Calculated properties

G0W0@ωB97X-D3(BJ)//ωB97X-D3(BJ) gives gaseous YCp2 (name: bis(cyclopentadienyl)yttrium) (remark: not checked against measurements) a binding energy of occupied level 7 counted down from the HOMO, degenerate levels counted once of 13.6 eV, a binding energy of occupied level 8 counted down from the HOMO, degenerate levels counted once of 17.4 eV, a binding energy of occupied level 9 counted down from the HOMO, degenerate levels counted once of 17.9 eV, a binding energy of occupied level 10 counted down from the HOMO, degenerate levels counted once of 22.3 eV, a binding energy of occupied level 11 counted down from the HOMO, degenerate levels counted once of 26.5 eV and a binding energy of occupied level 12 counted down from the HOMO, degenerate levels counted once of 31.5 eV.

r2SCAN predicts that F migration by the interstitial mechanism in Ta2C in P-3m1 (at the highest saddle for diffusion in three dimensions, F next to 4 Ta and 1 C, host C displaced off the lattice sites) has a net Bader charge of fluorine of -0.85 e and a V_Bader(F) of 7.6 Å^3.

HSE06-D3//r2SCAN+rVV10 gives SiMe3Cl adsorbed on fluorinated wurtzite ZnO(0001), with 5.6 bridging F per nm² (coverage 0.92 per nm², intact) (remark: not checked against measurements; the slab has an unscreened polarization field; at best metastable, as a reacted form is lower in r2SCAN+rVV10; a bond of the surface opens) an adsorption energy, negative when adsorption is favourable of -1.05 eV.

LDA predicts that polar orthorhombic (Pca21) Hf0.5Zr0.5O2 with Ba on 6.25% of the cation sites and Ta on 12.5% of the cation sites (stress-free, one quasi-random Hf13Zr13Ta4Ba2O64 cell, uniform polarization reversal with the polar and spacer layers swapping roles) (remark: not checked against measurements) has an energy of the switched state relative to the initial state, with the dopant sites unchanged of 0.1 meV per formula unit and a spontaneous polarisation along c, taken as half the switched charge of 52.1 μC/cm².

RPBE gives Pd at the Σ7 (321)[-111] symmetric tilt grain boundary in bcc Mo (one solute atom per 0.93 nm²) (remark: the same calculation in r2SCAN missed its lab check) a segregation energy at the preferred site with respect to the substitutional position in bulk Mo (negative = exothermic) of -0.99 eV.

r2SCAN predicts that Ta segregated to the Rh(111)/Ru(0001) coherent interface (one solute atom per 0.75 nm², with Ru strained -0.6% and -0.6% to fit a 1:1 surface-cell match at 0° rotation) (remark: not checked against measurements; an idealized interface, with no sites tried inside the Ru; the host has moments that may be an artifact; the conductor would break within itself first) has an E(solute on Ru fracture surface) − E(substitutional solute in bulk Rh) of 2.74 eV.

r2SCAN gives a complex of yttrium replacing zirconium and an oxygen-site vacancy in ordered Hf0.5Zr0.5O2 in Pc (O site, CN = 1 Hf + 2 Zr, ⟨d⟩ = 2.11 Å, M = 1 μB (q = +2) and 0 μB (q = +1)) (remark: one charge would lose its carrier to a band; the host itself traps this carrier about as well; this method missed its lab check) a (2+/+) level relative to the valence band maximum of -0.15 eV and a (2+/+) level's depth below the conduction band minimum of 4.61 eV.

LAK on r2SCAN geometries gives an O atom (bonded to 3 In and 1 Ga; 3.01 Å from the defect) at an O vacancy (charge 0; the missing O was bonded to 2 In and 2 Ga; nearest metals Ga at 1.7 Å, In at 1.9 Å, Ga at 2.6 Å, In at 2.7 Å and Ga at 3.6 Å) in amorphous oxide with a metal composition of In:Ga:Zn = 2:3:1 (remark: such values missed their lab check; a learned potential made the glass) a ¹⁷O quadrupole coupling C_Q (eQV_zz/h) of -3.04 MHz.

rev-vdW-DF2 gives atomic Co adsorbed on Al/Co-terminated CoAl(110) precovered with 6.6 Cl per nm² (in-plane cell area 0.91 nm²) (remark: this method missed its lab check on clean surfaces; the program warned about an electronic state) a weakening of adsorption relative to the clean surface (positive if weaker) of -0.08 eV.

r2SCAN gives zirconium replacing yttrium in cubic yttrium sesquioxide in Ia-3 (Y site surrounded by 6 O atoms averaging 2.28 Å away, m_tot(q = +1) = 0 μB, m_tot(q = 0) = 1 μB, q = +1 not in its ground-state configuration) (remark: the host also self-traps holes; such barriers missed their lab check, and real ones can be far lower) a classical barrier for hole capture at charge state 0 (configuration-coordinate diagram) of 2.08 eV.

ωB97X-D3(BJ) gives gaseous NbF5(thf)⁻ (doublet, anion of: pentafluoro(tetrahydrofuran)niobium) a shortest Nb–F bond length (central atom to ligand) of 1.910 angstrom, a maximum centre-to-ligand Nb–F distance of 1.996 angstrom, a Nb–O distance of 2.324 angstrom, a minimum bond angle θ(F–Nb–F) of 88 °, a largest F–Nb–F bond angle of 174 ° and a minimum bond angle θ(F–Nb–O) of 79 °.

r2SCAN on HSE06 geometries gives an interstitial tantalum atom in ZB gallium monoarsenide (charge +2, spin 3/2, about Td symmetry, nucleus: Ga with 4 As at 2.37 to 2.54 Å and 1 Ta at 2.68 Å, 2.68 Å from the atom with the most spin, mean of 4 alike) an integrated spin magnetization in the atom's Voronoi volume of 0.053 electrons.

r2SCAN gives an In atom (bonded to 6 O; 3.15 Å from the defect) at an O vacancy with one H 3.1 Å away (charge -1; as H on metal; the missing O was bonded to 1 In, 1 Ga and 2 Zn; the metals nearest to the vacant site are In at 1.7 Å, In at 2.1 Å, Zn at 2.2 Å, Ga at 2.7 Å and Zn at 3.2 Å) in amorphous oxide with a metal composition of In:Ga:Zn = 1:1:2 (remark: not checked against measurements; a learned potential made the glass; metals trap two of the electrons, and in HSE06 such forms are almost never as stable as charge +1; includes a lasting rearrangement of the glass; without the cell's charged background, about 0.2 eV higher per unit of positive charge; with the core hole its sign may differ) an initial-state indium 1s core-electron binding energy minus its mean value in the film without defects of 0.24 eV and an initial-state chemical shift of the In 1s XPS binding energy from the same atom's defect-free value of 0.41 eV.

r2SCAN on r2SCAN+rVV10 geometries predicts that a surface O atom (bonded to 3 Zr, and to Ga of the adsorbate; 0.6 Å below the adsorbate-free surface's top heavy atom) beside intact adsorbed GaMe3 on bare monoclinic ZrO2(-111) (coverage 0.75 per nm²) has an O Bader charge (ground state) of -1.38 e and a Bader charge of O with the core hole (hole charge included) of -0.86 e.

PBEsol on r2SCAN geometries gives an La atom dissolved interstitially in amorphous Ta4N (atom relaxed after insertion at the largest voids, unweighted mean over sites) (remark: the same calculation in r2SCAN missed its lab check; a learned potential made the glass; single hops understate the barrier to diffusion) a lowest hopping barrier (single jump) of 3.27 eV and a solution energy at the easiest hop's saddle against bulk La of 5.11 eV.

ωB97M-V/C-PCM//B3LYP-D4 predicts that the aqueous Si–Ge oxidation reaction between H2SO5 and the SiH2(OH)–GeH3 molecular cluster model of SiGe (stepwise oxidation mechanism, with 3 additional explicit waters, etchant as a preformed complex at 1 M) (remark: this method missed its lab check; the change with temperature is unreliable; a lower path may exist; ωB97M-V's barriers for Ge and SiGe are far above those from measured etch rates) has a common logarithm of the transition-state theory (TST) rate per bond per second with 1 molar pre-associated etchant at 80 °C of -3.6 and a common logarithm of the transition-state theory (TST) rate per bond per second with 1 molar pre-associated etchant at 130 °C of -2.7.

HSE06 ΔSCF on r2SCAN+rVV10 geometries predicts that a Mo atom (bonded to 6 C) of intact adsorbed Mo(CO)6 on hydroxylated m-HfO2(-111) with 2.3 terminal OH, 2.3 bridging OH and 2.3 H2O per nm² (coverage 0.76 × 10¹⁴ cm⁻²) (remark: its lab check passed, but had no case like this; its calibration, in a metal, may not carry over; less sure for a transition metal in a compound) has a Mo 3d5/2 BE (vs. E_vac of the adsorbate-free surface, one-point calibration to experiment) of 234.42 eV.

LC-ωPBE-D3(BJ)/SMD//B3LYP-D4 predicts that the cleavage of the SiH-Si backbond by OH⁻ in water at a corner of the H-capped Si10 cage model of Si(111) (with 3 extra explicit water molecules and 1 M etchant, via an associative route) (remark: this method missed its lab check; the change with temperature is unreliable) has a common logarithm of the transition-state theory (TST) rate per bond per second in 1 molar etchant at 80 °C of 0.0.

rev-vdW-DF2 predicts that the reaction Ir(CH2CHCH2)(CO)3* → Ir(CH2CCH2)(CO)3* + H* on Ir(211) precovered with 7.7 O per nm² (1.82 nm² cell) (remark: the barrier may be too high, as the path starts above the reactants' lowest state) has a C-H bond length in the transition state (breaking bond) of 1.53 angstrom, a magnitude of the TS imaginary frequency with the slab atoms held fixed of 758 cm⁻¹, a total net Bader charge of the adsorbed species in the TS geometry of -0.02 e and a zero-point energy correction to the forward activation energy of -0.12 eV.

HSE06 ΔSCF on r2SCAN geometries gives copper replacing gallium in zinc-blende gallium monophosphide (charge -2, atom: Ga with 4 P at 2.32 to 2.38 Å, 3.8 Å from the defect) (remark: such values missed their lab check, which had only other elements; one k-point can split like atoms by about 0.3 eV) a ΔEB(Ga 2p) relative to the perfect crystal of -0.71 eV.

r2SCAN+rVV10 on r2SCAN geometries predicts that an Al atom dissolved interstitially in amorphous La2Hf2O7 (charge state +1, EF at midgap, averaged over the lowest-energy site of each cell) (remark: not checked against measurements; a learned potential made the glass; charge or spin leaves the guest in some cells) has a solution energy relative to bulk Al of -0.69 eV and a solution energy relative to a free Al atom of -4.43 eV.

ωB97M-V/SMD//B3LYP-D4 with no outer waters gives [ReO3(H2PO4)(H2O)2] in water (distorted octahedral, singlet, ligand bound by 1 phosphoryl O, protonated at phosphoryl O ×2; ligand, in any protonation state: phosphate) a bond order (Wiberg) between Re and the ligand phosphoryl O of 0.41, a lowest Re–oxo Wiberg bond index of 1.54, a largest Re=O Wiberg bond index of 1.58, a lowest Re–OH2 Wiberg bond index of 0.22 and a highest WBI among the Re–H2O bonds of 0.24.

ωB97M-V/SMD//B3LYP-D4 gives the breaking of the Si-Ge bond in a cluster model of SiGe, Si(GeH3)(OH)2-GeH3, on reaction with F⁻ in the aqueous phase (with 2 extra explicit water molecules and 1 M etchant, via an associative route) (remark: this method missed its lab check) an electronic energy ΔE of the product complex referenced to the free reactants of -131.9 kJ/mol.

PBEsol predicts that the band of the antisymmetric C-H stretch of CH3 bonded to N (the higher in wavenumber of 2 such; 4 modes per cell) at the reacting site after the step O-SiMe3* + SiH(NMe2)3 → O-SiH(NMe2)2* + SiMe3(NMe2) (earlier: SiMe3(NMe2) binds at O-H and loses NMe2 as HNMe2) on α-cristobalite SiO2(101) slab bearing 4.9 single silanols (≡Si-OH) per square nanometer of surface (in-plane cell area of 1.6 nm²) (remark: such values missed their lab check in r2SCAN+rVV10; the product may have lower forms) has an intensity-weighted band center in the harmonic approximation of 3027 cm⁻¹.